Calculated properties

Q: What does PBEsol ΔSCF on r2SCAN+rVV10 geometries give for a surface Si atom (bonded to 3 Si, and to F of the adsorbate; 1.3 Å below the adsorbate-free surface's top heavy atom) beside reacted ClF3 (split into Cl (on Si) and 3 × F (on Si)) on Si(100)-(2×1) with the dangling bond of every dimer atom saturated by one H (coverage 0.85 per nm²) (remark: other products may be lower)?
A: The Si 2p3/2 binding energy (referenced to the vacuum level of the adsorbate-free surface, calibrated to one measured line) is 105.00 eV and the ΔEB(Si 2p3/2) relative to the substrate line is 1.00 eV.

Task: estimate the r2SCAN ΔSCF on r2SCAN+rVV10 geometries result for a Si atom (in Cl5Si2; bonded to 3 Cl and Si) of the adsorbed product of the step O-H* + Si2Cl6 → O-Si(SiCl3)Cl2* + HCl (SiCl3 = trichlorosilyl) on α-cristobalite SiO2(101) with 4.9 single silanols per nm² (coverage 0.61 per nm²) (remark: its lab check passed, but had no case like this; the product may have lower forms).
Answer: Si 2p3/2 binding energy (referenced to the vacuum level of the adsorbate-free surface, calibrated to one measured line) 108.77 eV, ΔEB(Si 2p3/2) relative to the substrate line 0.13 eV, initial-state term of ΔEB(Si 2p3/2) relative to the substrate line 0.96 eV and Si 2p3/2 core-level shift from the substrate line (final-state part only) -0.83 eV